First-principles data

| formula | space group | theory | result |
|---|---|---|---|
| Rb₃LaU₂Se₆ | No. 12 | r2SCAN+rVV10 | saturation magnetization 0.18 T |
| SrLaGe₄ | No. 119 | r2SCAN meta-GGA | Im ε_inter at ħω = 0.5 eV 26; Im ε_inter at ħω = 0.75 eV 24; Im ε_inter at ħω = 1 eV 34; Im ε_inter at ħω = 1.25 eV 39; Im ε_inter at ħω = 1.5 eV 26; Im ε_inter at ħω = 2 eV 17 |
| C₉H₁₀N₄O₂S | No. 2 | r2SCAN+rVV10 | C 2p PDOS per atom integrated over occupied states 2.5; C 2p-band center vs. VBM (occupied states) -5.45 eV; H 1s PDOS per atom integrated over occupied states 0.6; H 1s-band center vs. VBM (occupied states) -5.67 eV; O 2p PDOS per atom integrated over occupied states 4.6; O 2p-band center vs. VBM (occupied states) -3.03 eV |
| trigonal hafnium molybdate | No. 163 | r2SCAN+SOC | valence-band spin splitting Δ_v 0.00 meV; VB spin-splitting coefficient α 0.00 eV Å; conduction band spin-splitting energy 0.00 meV; SOC-induced spin-splitting parameter α (conduction band) 0.00 eV Å |
| Nb₃V₄W₂ | No. 164 | r2SCAN meta-GGA | distance between the nearest vanadium and tungsten atoms 2.63 Å; distance between the nearest niobium and vanadium atoms 2.66 Å |
| Tl2BaRuF8 | P2/m | r2SCAN meta-GGA | volume per atom 19 Å³/atom |
| Hf₃Rh₄Zn | No. 123 | r2SCAN meta-GGA | average Bader volume of Hf 12.7 Å^3; average Bader volume of Rh 19.8 Å^3; average Bader volume of Zn 12.8 Å^3 |
| Ba3O | Cmme | r2SCAN+rVV10 | Ba 5d PDOS at E_F (states/eV/Ba atom) 0.79; O 2p PDOS at E_F (states/eV/O atom) 0.039 |